| compound | system | method | result |
|---|---|---|---|
| MnP-type NiSi | (010) in-plane biaxial strain of -3%, no out-of-plane cell relaxation | MACE-MPA-0 (machine-learned potential) | strain-induced change in total energy 28.39 meV atom⁻¹; average in-plane normal stress (+ tensile, − compressive) -13.47 GPa |
| InSbTe3 | two-dimensional structure, in-plane strain: -1%, biaxial | SevenNet-l3i5 (machine-learned potential) | strain-induced change in total energy 1.138 meV atom⁻¹; average in-plane stress σ2D (+ tensile, − compressive) -0.573 N/m |